Calculations on orthorhombic CsMgZn3As3 in Pmm2 with r2SCAN+SOC (remark: doubtful: it includes the strain energy of another functional's geometry) yield an energy of formation of -0.52 eV/atom.

Calculations on monoclinic AgPt5 in C2/m with r2SCAN+SOC yield an energy of formation of 0.00 eV/atom.

With r²SCAN, we obtain for hexagonal BaNiCuSi in P-6m2 an energy of formation of -0.36 eV/atom.

Calculations on tetragonal Sb2GeS in I-42d with HSE yield an energy of formation of 0.38 eV/atom.